Q: What does HSE give for V_O defect in amorphous In-Mg-Zn oxide, In/Mg/Zn = 3/1/2 (sample of 11 electron-trapping sites, Fermi energy at the conduction band edge) (remark: a learned potential made the glass; not checked against measurements)?
A: The share of sites whose stable charge is +2 is 91 % and the share of sites whose stable charge is 0 is 9 %.

Q: What does r²SCAN give for an As dangling bond (backed by two Ga) with O in place of the As near the interface of Al2O3 on As-terminated GaAs(001) (0.7 Å into the GaAs from interface 1, the upper As-terminated (001) face of GaAs against Al2O3) (remark: one site in one model; not checked against measurements)?
A: The passivation reaction energy (negative if exothermic) exchanging atoms with O2 molecules and grey As (Fermi level at mid-gap of GaAs) is -1.91 eV.

Q: What does r2SCAN on HSE06 geometries give for Be on Ga's site next to a vacancy of Ga in wurtzite GaN (space group P63mc) (charge -2, spin 1, about C1 symmetry, nucleus: N with 1 Be at 1.76 Å and 2 Ga at 1.92 to 1.93 Å, with the most spin)?
A: The quadrupole coupling eQVzz/h of ¹⁴N is 4.19 MHz and the net spin on the atom (in its Voronoi cell) is 0.842 electrons.

Task: estimate the rev-vdW-DF2 result for IrCl(CO)3* dissociation to IrCl(CO)2* + CO* on Ir-precovered IrAl(110) (Al/Ir termination, 15.6 Ir adatoms nm⁻²) (cell cross-section 1.02 nm^2) (remark: this method missed its lab check on clean surfaces' barriers; it may split as it lands; the barrier may be far too high, as the path may not begin at the reactant's lowest pose).
Answer: activation barrier from the adsorbed reactant 0.63 eV

Task: estimate the r2SCAN+rVV10 result for the reaction O-BMe2* + NH3 → O-BMe(NH2)* + CH4 (co-reactant's ligand exchange; following O-H* + BMe3 → O-BMe2* + CH4; the grafted B is bonded to one O of the surface) on low-cristobalite SiO2(101) carrying 4.9 single (Q³) SiOH groups per 100 Å² (slab area 1.63 nm² per cell) (remark: charges from the smooth valence density).
Answer: Bader charge of the reacting O atom at the transition state -1.50 e, Bader charge of the reacting B atom at the transition state 2.14 e, Bader charge of the reacting C atom at the transition state -0.55 e and Bader charge of the reacting N atom at the transition state -1.52 e

Q: What does rev-vdW-DF2 give for SiH2I2(ads) → SiH2I(ads) + I(ads) on Si-terminated NiSi2(111), CH2CHCH2-precovered at 5.2 nm⁻² (cell cross-section 1.15 nm^2) (remark: this method missed its lab check on clean surfaces' barriers; the surface itself rearranges; the layer has a lower arrangement that the search missed; the barrier may be too high, as the path starts above the reactants' lowest state; the layer rearranges into a higher form than its reference, and a lower one may exist; the search may have missed a lower arrangement of the layer; only an estimate, as no saddle converged)?
A: The activation barrier from the adsorbed reactant is 1.76 eV and the reverse activation barrier from the separately adsorbed products is 2.03 eV.

Task: estimate the r²SCAN result for N on O's site in rhombohedral LaAlO3 (space group R-3c) (net spin 0 μB at charge +3 and 1 μB at charge +2, in a metastable form at charge +2) (remark: it has rearranged away from the named sites; one charge is never the lowest (negative U)).
Answer: mass-weighted displacement ΔQ between the charge states (+3/+2) 5.05 amu^½ Å and largest displacement of an atom between the charge states (+3/+2) 0.61 Å

Task: estimate the r2SCAN-D4//ωB97X-D3(BJ) result for gaseous CoCp(CO)(NCMe) (name: (acetonitrile)(carbonyl)(cyclopentadienyl)cobalt) (remark: a ground state's spin is unsure).
Answer: electronic energy of the triplet relative to the singlet 0.50 eV

Q: What does r²SCAN give for Ca-Sn co-doped wurtzite GaN with 16.7% Ca and 16.7% Sn on the cation sites (0 GPa, one Ga32Ca8Sn8N48 quasirandom supercell, spatially uniform +P to −P switching through P6_3/mmc) (remark: not checked against measurements)?
A: The switching barrier is 325.8 meV per formula unit, the energy of the reversed state relative to the start, with the dopants left in place is -1.9 meV per formula unit and the spontaneous polarization (half the charge switched along c) is 119.1 μC/cm².

Task: estimate the r2SCAN+rVV10//rev-vdW-DF2 result for the elementary step Si2H6* → SiH3SiH2* + H* on NiSi(111) (Ni/Si termination) precovered with 1.9 ethylcyclopentadienyl (EtCp) per nm² (cell cross-section 1.54 nm^2) (remark: the same calculation in rev-vdW-DF2 missed its lab check on clean surfaces' barriers; it binds differently on the clean surface; the clean surface's cell may differ in width; the clean surface's value is doubtful; the top lies below the separated reactants or products).
Answer: energy of the transition state less that on the clean surface, both relative to the gas 0.16 eV

Q: What does ωB97M-V/SMD//B3LYP-D4 with no outer waters give for the half-reaction [GeF3(OH)2]⁻(aq) + 2 H⁺(aq) + 2 e⁻ → [GeF3]⁻(aq) + 2 H2O (remark: this method missed its lab check; the method's mean absolute error on like measurements is 0.49 V)?
A: The standard reduction potential vs SHE is -0.05 V.

Task: estimate the LC-ωPBE-D3(BJ)/SMD//B3LYP-D4 result for aqueous Si-Ge scission with OH⁻ as the etching species (SiH2(GeH3)-GeH3 cluster for SiGe) (associative attack at 1 molar etchant, with 4 more water molecules included explicitly) (remark: this method missed its lab check).
Answer: Gibbs energy of the reactant complex relative to the separated reactants (25 °C) 30.1 kJ/mol, Gibbs energy of the first transition state relative to the separated reactants (Si-O forms, 25 °C) 56.2 kJ/mol, Gibbs energy of the first intermediate relative to the separated reactants (adduct, 25 °C) 39.6 kJ/mol, Gibbs energy of the second intermediate relative to the separated reactants (with the bond broken and a new group on the center, 25 °C) 37.0 kJ/mol, Gibbs energy of the third transition state relative to the separated reactants (H transfer, 25 °C) 40.6 kJ/mol and Gibbs energy of the product complex relative to the separated reactants (25 °C) -53.5 kJ/mol

Task: estimate the r2SCAN+rVV10 on rev-vdW-DF2 geometries result for an ordered monolayer of the phosphonic acid C8H19O3P (R-PO(OH)2 → RPO3* + H2, R = octyl) on clean Pt(111) (molecular coverage 4.28 nm⁻², 2 per periodic cell) (remark: not checked against measurements).
Answer: reaction energy per molecule (from the uncoated surface and the gas, negative if favourable) -0.66 eV and work function of the uncoated surface 5.84 eV

Task: estimate the harmonic transition-state theory on r2SCAN+rVV10//rev-vdW-DF2 result for Al–Cl bond cleavage in Al(N(CH3)2)Cl2* yielding Al(N(CH3)2)Cl* and Cl* on the Al/Ru termination of RuAl(110) (remark: the same calculation in rev-vdW-DF2 missed its lab check on barriers; the slab's lower magnetic state isn't used).
Answer: log10 of the forward rate constant in s⁻¹ (200 °C) 9.3, log10 of the forward rate constant in s⁻¹ (300 °C) 10.0, log10 of the forward rate constant in s⁻¹ (400 °C) 10.4, log10 of the backward rate constant in s⁻¹ (300 °C, per site at unit coverages) 11.7 and log10 of the reaction probability per collision from the gas (300 °C) 0.0

Q: What does DD-PBE0 on HSE06 geometries give for mercury incorporated on the silicon sublattice (HgSi) in β-silicon nitride (space group P63/m) (charge state +1, total spin 3/2, approximate point group C1) (remark: the ground state is unsure)?
A: The net spin on all the Hg atoms is 0.13 electrons, the net spin on all the N atoms is 2.86 electrons and the net spin on all the Si atoms is 0.00 electrons.

Q: What does r2SCAN ΔSCF on r2SCAN+rVV10 geometries give for an As atom (bonded to 3 H, and to Hf of the surface) of intact adsorbed AsH3 on surface-hydroxylated m-HfO2(001) (7.6 OH_br/nm²) (adsorbed at an areal density of 0.95/nm²) (remark: its lab check passed, but had no case like this; its calibration, in a metal, may not carry over)?
A: The core-level As 3d5/2 binding energy (from the vacuum level of the adsorbate-free surface, calibrated to one measured line) is 48.15 eV.